DFT results

With r2SCAN, we obtain for TiTa5C6 (C2/m) an E_form of -0.77 eV atom⁻¹.
Calculations on Cs2NbCl2F4 (C2/m) with r²SCAN+rVV10 yield a site-resolved magnetic moment (Nb) of 0.46 μ_B.
Calculations on Sr2CaTeO6 (R-3) with r²SCAN shifted to the HSE06 gap yield an ordinary-ray index of refraction at a wavelength of 589 nm of 1.85 and a refractive index along the c axis at 589 nm of 1.83.
Calculations on Ba3SnN (P63/mmc) with r²SCAN+rVV10 yield an optical absorption per unit volume of a small spherical particle in water between 400 and 700 nm of 15 μm²/μm³ and an optical absorption per unit volume of a small spherical particle in water between 700 and 1350 nm of 9.4 μm²/μm³.
Calculations on Ir2CuZn (C2/m) with r2SCAN yield an E_form of -0.07 eV atom⁻¹.
Calculations on ZrNi2Zn (Fm-3m) with r2SCAN yield a cell volume per atom of 13.8 Å³/atom.
Calculations on C13H14N2 (P-1) with r²SCAN+rVV10 yield a density-of-states mass of conduction electrons of 4.1 m_e, a conduction-band effective DOS at 300 K of 2.1e+20 per cm³, an energy separation to the next conduction band of 0.06 eV, a hole effective mass m_h* of 6.1 m_e, a hole DOS effective mass of 5.0 m_e and a valence band effective density of states N_v at 300 K of 2.8e+20 per cm³.
Calculations on MgSn2Br6 (C2/m) with r²SCAN+rVV10 yield a density-of-states mass of conduction electrons of 0.72 m_e, a conduction-band effective DOS at 300 K of 1.5e+19 per cm³, an energy separation to the next conduction band of 0.62 eV, a hole effective mass m_h* of 1.3 m_e, a hole DOS effective mass of 1.4 m_e and a valence band effective density of states N_v at 300 K of 4.3e+19 per cm³.
With r²SCAN+rVV10, we obtain for Cs2CdBiH (P21/m) a Cd–H nearest-neighbor distance of 1.87 Å, a Cd–Bi nearest-neighbor distance of 2.86 Å and a Cs–H nearest-neighbor distance of 3.15 Å.
Calculations on CuCoOS (P21/m) with HSE06 yield a computed minimum direct energy gap of 0.43 eV.
Calculations on Rb2Cd2BiAs (P4mm) with r²SCAN+rVV10 shifted to the HSE06 gap yield a refractive index in the long-wavelength limit of 3.41, an electronic dielectric constant of 11.6, a refractive index at 589 nm of 3.83, a static electronic birefringence of 0.580, a birefringence at a wavelength of 589 nm of 0.468 and a direct absorption edge (α = 1 μm⁻¹) of 0.46 eV.
Calculations on La3PtBi (Cmcm) with r²SCAN+rVV10 yield a net spin magnetisation including spin-orbit coupling of 0.56 μB per formula unit.
With r2SCAN, we obtain for Rb3IrO4 (I4/mmm) a density-of-states mass of conduction electrons of 2.0 m_e, a conduction-band effective DOS at 300 K of 6.9e+19 per cm³, a separation between the lowest conduction band and the next one of the same spin of 0.43 eV, a hole effective mass m_h* of 17 m_e, a hole DOS effective mass of 21 m_e and a valence band effective density of states N_v at 300 K of 2.4e+21 per cm³.
With r2SCAN, we obtain for La4PdS7 (C2/m) a 5d-projected local density of states at the Fermi level per eV per lanthanum atom of 0.013, a 4f-projected local density of states at the Fermi level per eV per lanthanum atom of 0.014, a 4d-projected local density of states at the Fermi level per eV per palladium atom of 0.43 and a 3p-projected local density of states at the Fermi level per eV per sulfur atom of 0.14.
With r²SCAN+U, we obtain for CaCrO(AsO4) (P212121) a computed electronic band gap of 2.09 eV.
Calculations on Hf3Re2Zn (P4/mmm) with r2SCAN yield an optical absorption per unit volume of a small spherical particle in water between 400 and 700 nm of 7.2 μm²/μm³ and an optical absorption per unit volume of a small spherical particle in water between 700 and 1350 nm of 8.3 μm²/μm³.